Computed values

Calculations on a Se substitutional on O (Se(O)) (site 4 of 6) in monoclinic Ta2GeO6 (Cc) (1 in 24) with HSE06 hybrid DFT yield an energy of substitution of 6.12 eV.
Calculations on triclinic Au7Pd4 (P-1) with DFT (PBEsol) yield a formation energy of -0.09 eV atom⁻¹.
With DD-RSH-CAM+SOC, we obtain for a Ca substitutional on Sr (Ca(Sr)) (site 2 of 2) in tetragonal Cu2Sr5O8 (I4/mmm) (1 in 15) a calculated maximum bandgap in the neighbourhood of the Fermi energy of 3.786 eV and a calculated electronic gap between occupied and empty levels of 3.786 eV.
With PBEsol+DMFT, we obtain for tetragonal Co7FeNb8Si8 (P-4m2) (far pair) a largest lasting magnetic moment of any d shell in the paramagnetic regime of 0.550 Bohr magnetons and an instantaneous d-shell moment (maximum over sites) of 1.721 Bohr magnetons.
With r2SCAN meta-GGA, we obtain for tetragonal Ti2Ba3O6 (I4/mmm) an a of 3.987 Å and a c lattice constant of 21.72 Å.
With HISS, we obtain for a (001)-oriented slab of PtNi2F8 (about 8 Å thick (on the ordered crystal's own axes), with Cl for the outermost F) an electron affinity of 5.04 eV.
With r2SCAN meta-GGA, we obtain for tetragonal Ga2HfY2 (P4/mbm) (remark: doubtful) an average DOS within approximately ±0.2 eV of the Fermi level of 0.619 states/eV per atom.
With r²SCAN-L, we obtain for monoclinic Zn3CdSTe3 (Pm) a calculated maximum bandgap in the neighbourhood of the Fermi energy of 1.224 eV and a calculated electronic gap between occupied and empty levels of 1.224 eV.
Calculations on a Hg substitutional on In (Hg(In)) in hexagonal BiIn (P-6m2) (1 in 18) with DFT (PBEsol) (remark: doubtful: the cells may differ in a second way, such as a distortion that only some of them made, so their differences needn't come from the stated change) yield an average DOS within approximately ±0.4 eV of the Fermi level of 0.511 states/eV per atom.
With r²SCAN+rVV10, we obtain for a W substitutional on Hf (W(Hf)) (site 2 of 2) in triclinic Ta4Hf3C7 (P-1) (1 in 6) an energy of substitution of 2.90 eV.
Calculations on the (110) surface of Mg2Zn3Al2 (C2/m) (11.1 Å film) with HSE12 (remark: doubtful: it includes the strain energy of another functional's geometry) yield a surface energy of 0.87 J m-2.
With r2SCAN meta-GGA, we obtain for a Sn substitutional on Al (Sn(Al)) (site 3 of 4) in triclinic Al7Ti3 (P-1) (1 in 21) an average DOS within approximately ±0.4 eV of the Fermi level of 0.450 states/eV per atom.